{"formula": "wurtzite-phase Al₀.₆₇Sc₀.₃₃N (0001) layer between two grounded Ti-terminated TiN (111) contacts", "case": "8 cation planes thick, ordered alloy with zigzag chains of the rarer cation, rock-salt TiN strained to fit the film, single domain, with Si in place of all the outermost cations at its top interface, polarized toward the top interface", "xc": "TASK on r2SCAN+rVV10 geometries", "remark": "not checked against measurements; the electrode is strained by up to 5.6%", "shift of the top interface's electron barrier from the stoichiometric interface's [eV]": 0.23}
{"formula": "Si–O bond cleavage in the low-k organosilicate cluster model Si(OSiH₃)(CH₃)₂–OSiH₃ by OH⁻ with N(CH₃)₄⁺ in aqueous solution", "case": "microsolvated by 3 additional H2O, c(preassociated etchant) = 1 mol/L, associative path", "xc": "B3LYP-D4/C-PCM", "remark": "this method missed its lab check", "Gibbs energy rise at 25 °C (between the two points that set ωB97M-V's barrier) [kJ/mol]": 69.5}
{"formula": "amorphous SiO₂ with a surface OH density of 4.1 nm⁻²", "case": "reaction O-Si(NCO)3* + H2O → O-Si(NCO)2(OH)* + HNCO (co-reactant's ligand exchange; following O-H* + Si(NCO)4 → O-Si(NCO)3* + HNCO; the grafted Si is bonded to one O of the surface), cell area 1.45 nm²", "xc": "transition-state theory on r2SCAN+rVV10", "remark": "this method missed its lab check on barriers; a higher saddle may lie on the way; one patch of a glass that a learned potential made", "log10 of the rate constant of crossing the barrier in s⁻¹ (from the adsorbed state, 300 °C)": 5.1, "log10 of the rate constant of crossing the barrier in s⁻¹ (from the adsorbed state, 400 °C)": 5.9}
{"formula": "Si(100)-2×1 fully covered by Cl-Si-Si-Cl dimers", "case": "one impact of a neutral 25 eV Xe atom, normal incidence, impact parameter 1.91 Å to Si (1.2 Å below the top) and 0.14 Å to another Si (2.5 Å below the top), slab at 0 K, depths below the host's highest atom, negative above it", "xc": "r2SCAN molecular dynamics", "remark": "one trajectory, not a mean", "distance from the projectile to its nearest atom (at 1.3 fs) [Å]": 4.06, "distance from the projectile to its nearest atom (at 11.6 fs) [Å]": 3.60, "distance from the projectile to its nearest atom (at 22.3 fs) [Å]": 3.19, "distance from the projectile to its nearest atom (at 33.2 fs) [Å]": 2.89, "distance from the projectile to its nearest atom (at 44.5 fs) [Å]": 2.76, "distance from the projectile to its nearest atom (at 56.1 fs) [Å]": 2.87}
{"formula": "Zr at the (11-21)[1-100] symmetric tilt grain boundary in hcp Ru", "case": "substituting for Ru 3.2 Å from the boundary plane, one solute atom per 0.84 nm²", "xc": "DFT (r2SCAN)", "remark": "this method missed its lab check", "segregation energy from a substitutional site in bulk Ru (negative if bound) [eV]": -0.09}
{"formula": "hexagonal La₂O₃", "case": "Al_La-F_O pair, charge 0, spin 1/2, on the O site with 6 La at a mean 2.73 Å, about C1 symmetry, nucleus: La with 7 O at 2.41 to 2.97 Å, 3.76 Å from the atom with the most spin", "xc": "r2SCAN on HSE06 geometries", "remark": "the cell is far too small for this state", "net spin on the atom (in its Voronoi cell) [electrons]": 0.112}
{"formula": "(010) β-Ga₂O₃ hydroxylated to 5.8 bridging and 5.8 terminal OH/nm²", "case": "adsorbed product of the step O-H* + ZrCl4 → O-ZrCl3* + HCl, surface concentration Γ = 0.73 nm⁻²", "xc": "r2SCAN on r2SCAN+rVV10 geometries", "remark": "the product may have lower forms", "shift of the vacuum level by the adsorbate (relative to the adsorbate-free surface) [eV]": 0.84}
{"formula": "cubic GaAs", "case": "Asᵢ, total spin moment of 0 μB in the +1 charge state and 1 μB in the 0 charge state, with a metastable structure in the +1 charge state", "xc": "DFT (r2SCAN)", "remark": "such values missed their lab check", "relaxation energy (charge +1, from the geometry of charge 0) [eV]": 0.14, "Huang Rhys factor (charge +1, from the geometry of charge 0)": 10, "effective phonon energy (charge +1, along the +1/0 configuration coordinate) [meV]": 13, "relaxation energy (charge 0, from the geometry of charge +1) [eV]": 0.16, "Huang Rhys factor (charge 0, from the geometry of charge +1)": 11, "effective phonon energy (charge 0, along the +1/0 configuration coordinate) [meV]": 14}
{"formula": "clean NiAl(110)", "case": "ordered monolayer of the sulfonic acid C12H26O3S (R-SO3H → RSO3* + ½ H2, R = dodecyl)", "xc": "BEEF-vdW on rev-vdW-DF2 geometries", "remark": "this kind of calculation missed its lab check", "packing density with the lowest energy per molecule (out of 3.46 and 4.33) [molecules/nm²]": 3.46}
{"formula": "B1 MgO", "case": "Oᵢ, M_tot = 1 μ_B at q = +1, M_tot = 0 μ_B at q = 0", "xc": "hybrid DFT (HSE06)", "remark": "such energies were too low in their lab check", "vertical emission energy if radiative (electron capture at charge +1) [eV]": 4.54, "vertical photoionization energy (hole release from charge +1) [eV]": 2.00}
{"formula": "4H-SiC", "case": "Ga_Si-Cᵢ pair, lowest formation energy configuration for each q", "xc": "hybrid DFT (HSE06)", "remark": "not checked against measurements", "relaxation volume (charge +1, Fermi level at the valence band top) [Å³]": 14.9, "relaxation volume (charge +1, Fermi level at the conduction band bottom) [Å³]": 15.2, "slope of the formation energy with tensile biaxial strain in the (001) plane (charge +1, Fermi level at the valence band top) [meV/%]": -323, "slope of the formation energy with tensile strain under uniaxial stress along [100] (charge +1, Fermi level at the valence band top, minimum over orientations) [meV/%]": -135, "slope of the formation energy with tensile strain under uniaxial stress along [100] (charge +1, Fermi level at the valence band top, maximum over orientations) [meV/%]": -124}
{"formula": "Sr/Si co-substituted wurtzite AlN with cation-site fractions of 12.5% Sr and 12.5% Si", "case": "stress-free, one Al₃₆Sr₆Si₆N₄₈ SQS, homogeneous ferroelectric reversal along the path through the layered-hexagonal nonpolar reference", "xc": "r2SCAN+rVV10", "volume per cation site (at the transition state) [Å³]": 21.49, "c/a ratio (at the transition state)": 1.278, "computed band gap (at the transition state) [eV]": 2.4}
{"formula": "(0001) face of beta-Si₃N₄ carrying 6.0 NH₂ sites and 6.0 NH sites per nm²", "case": "band of the Si-N stretch of NH bonded to Hf and Si (mixed with the twist of NH2 bonded to Hf and Si; one mode per cell) at the reacting site after the step N-H* + N-Hf(NH2)3* → (N)2Hf(NH2)2* + NH3 (earlier: HfCl4 binds at N-H and loses Cl as HCl, then NH3 replaces the grafted group's Cl with NH2, releasing HCl (three times)), 1.5 nm² surface cell", "xc": "rev-vdW-DF2", "remark": "such values missed their lab check in r2SCAN+rVV10; the product may have lower forms", "harmonic wavenumber [cm-1]": 865}
{"formula": "hydrolysis of the Si–O bond in the SiO₂ cluster model Si(OH)₂F-OSi(OH)₃ by H2O in aqueous solution", "case": "associative route in pure H₂O, 4 explicit waters in addition to the reactants", "xc": "LC-ωPBE-D3(BJ)/SMD//B3LYP-D4", "remark": "this method missed its lab check", "Gibbs energy of the third intermediate relative to the separated reactants (adduct, 25 °C) [kJ/mol]": 47.1, "Gibbs energy of the fourth transition state relative to the separated reactants (Si-O breaks, 25 °C) [kJ/mol]": 54.2, "Gibbs energy of the product complex relative to the separated reactants (25 °C) [kJ/mol]": 25.9}
{"formula": "α-Al2O3", "sg": "R-3c", "case": "Ge on Al's site next to a vacancy of O, net spin 0 μB at charge +1 and 1 μB at charge 0", "xc": "DD-r2SCAN", "remark": "such values missed their lab check", "emission width at 0 K (electron capture at charge +1) [eV]": 0.71, "emission width at 0 K (hole capture at charge 0) [eV]": 0.72}
{"formula": "grain-boundary diffusion of interstitial F along the Σ3 (111)[11̄0] STGB of CsCl-type RuAl", "xc": "DFT (PBEsol)", "remark": "not checked against measurements", "segregation energy from the same defect in bulk RuAl (negative if bound) [eV]": -2.62}
{"formula": "RhF₆* → RhF₅* + F* on Si-terminated RhSi(011) (MnP type, b < a < c) with 12.6 H nm⁻² preadsorbed", "case": "supercell area of 1.58 nm²", "xc": "harmonic transition-state theory on rev-vdW-DF2", "remark": "this method missed its lab check on clean surfaces' barriers; it may split as it lands; may be too fast, as any rise to the separated fragments isn't counted", "log10 of the forward rate constant in s⁻¹ (200 °C)": 11.0, "log10 of the forward rate constant in s⁻¹ (300 °C)": 11.3, "log10 of the forward rate constant in s⁻¹ (400 °C)": 11.5}
{"formula": "surface step MoCl₄* + SiH₃* → MoCl₃* + SiH₃Cl* at MoSi₂(110) in its tetragonal phase with mixed Mo/Si termination", "xc": "r2SCAN+rVV10//rev-vdW-DF2", "remark": "this method puts whole depositions too far uphill", "reaction energy (each species adsorbed separately) [eV]": 0.42}
{"formula": "MoCl₄* + H* -> MoCl₃* + HCl* step on the Si-terminated Mo₅Si₃(110) slab", "xc": "rev-vdW-DF2", "remark": "this method missed its lab check; a bond is so stretched that an adsorbate may be little more than its pieces; the barrier may be far too high, as the path may not begin at the reactant's lowest pose; the path may not begin at the reactant's pose; only an estimate, as no saddle converged; further bonds break past the saddle", "activation barrier from the separately adsorbed reactants [eV]": 2.04}
{"formula": "amorphous In2O3", "case": "In atom (bonded to 6 O; 2.85 Å from the defect) at interstitial H (charge +1; as a hydroxyl; nearest metals In at 2.5 Å, In at 2.6 Å, In at 2.7 Å, In at 2.8 Å and In at 2.9 Å)", "xc": "HSE06 on r2SCAN geometries", "remark": "such values missed their lab check, which had only other elements; a learned potential made the glass", "quadrupole coupling C_Q of ¹¹⁵In [MHz]": -235}
{"formula": "TiN(111) covered by 2/3 ML O + 1/3 ML OH, both on the N sites that continue the bulk lattice", "case": "C atom (in C12H35HfN4; bonded to 3 H and C; one of 4 alike) of reacted Hf(NEtMe)4 (turned into C12H35HfN4 (with H3 from the slab, on O)), surface concentration Γ = 0.62 nm⁻²", "xc": "r2SCAN on r2SCAN+rVV10 geometries", "remark": "an idealized termination; other products may be lower; the hole is probably overscreened in this small cell", "Bader charge of C (with the core hole, counting its charge) [e]": -1.17, "adsorbate's gain of Bader electrons with the core hole (which overstates the charge transfer)": 0.60}
{"formula": "monoclinic HfO2", "sg": "P21/c", "case": "Nb on Hf's site next to a vacancy of O, charge 0, spin 1/2, on the O site with 4 Hf at a mean 2.20 Å, about C1 symmetry, nucleus: Nb with 6 O at 2.04 to 2.24 Å, part of the defect and with the most spin", "xc": "r2SCAN on HSE06 geometries", "remark": "transition-metal guests' couplings missed their lab check; much of the isotropic part may be the PAW potential's error; the PAW potential put a test molecule's isotropic part far off; the orbital term is left out, and may be large; in a test radical the isotropic part was over 25% off the all-electron value", "isotropic ⁹³Nb hyperfine coupling a [MHz]": -164}
{"formula": "gaseous acetone", "case": "O atom (bonded to C), free molecule", "xc": "CCSD(T) with a fixed core hole on r2SCAN+rVV10 geometries", "core-level O 1s binding-energy shift (relative to O bonded to 2 H in gaseous H2O) [eV]": -1.83}
{"formula": "wurtzite Al₀.₆₇Sc₀.₃₃N(0001) capacitor with short-circuited Mo(110) electrodes", "case": "8 cation planes thick, ordered alloy with zigzag chains of the rarer cation, bcc Mo strained to fit the film, abrupt single-domain model, with 1/3 N removed for each outermost cation at its top interface, polarized away from the top interface", "xc": "TASK on r2SCAN+rVV10 geometries", "remark": "the same calculation in HSE06 missed its lab check", "electron barrier (interface that the polarization points away from) [eV]": 1.12, "electron barrier (interface that the polarization points toward) [eV]": 1.82, "hole barrier (interface that the polarization points away from) [eV]": 2.87, "hole barrier (interface that the polarization points toward) [eV]": 2.16}